Calculated properties

With DFT-r2SCAN, we obtain for MoNi₃(100) [Pmmn] (d_slab = 6.4 Å) a work function of 5.00 eV. Calculations on a (100) film of HfTiGeSi3 (about 9 Å thick (on the ordered crystal's own axes), with Sn for the outermost Ge) with DFT-r2SCAN yield a work function of 4.10 eV. Calculations on Hf₃Ge₂(100) [P4/mbm] (d_slab = 10.8 Å) with DFT-r2SCAN yield a work function of 3.89 eV. Calculations on ordered Zr₀.₂₅Ti₁.₇₅N(010) [Amm2] (d_slab = 3.5 Å) with DFT-PBE yield a work function of 3.73 eV. Calculations on Ti₂CN(110) [P4/mmm] (d_slab = 4.3 Å) with DFT-PBE yield a work function of 3.14 eV. With DFT-PBE, we obtain for FeNiB₂(010) [Pmn2₁] (d_slab = 20.8 Å) (remark: doubtful) a work function of 4.46 eV. With PBE+rVV10L, we obtain for face-centered cubic Tc(001) (d_slab = 3.9 Å) a work function of 4.30 eV. Experimentally, Tc (P63/mmc) has a work function of 4.88 eV (polycrystal). With DFT (LDA), we obtain for a (110) film of TaNi2 (about 11 Å thick, with Al for the outermost Ni) a work function of 4.34 eV. Calculations on a neutral missing germanium atom (v_Ge) in a sheet of GeBiSbTe₄ (supercell of 28 atoms) with DFT-PBE (remark: doubtful) yield a work function of 4.60 eV. With DFT-PBE, we obtain for AgTiGe(101̄0) [P6̄2m] (d_slab = 17.5 Å) a work function of 3.86 eV. Calculations on ZrSi₂(110) [Fddd] (d_slab = 11.0 Å) with DFT-r2SCAN yield a work function of 3.75 eV. Measurements on ZrSi2 (Cmcm) find a work function of 3.8 eV (298 K). With DFT-PBEsol, we obtain for the (110) surface of fluorite-type ScH2 [Fm-3m] (10.0 Å film) a work function of 2.26 eV.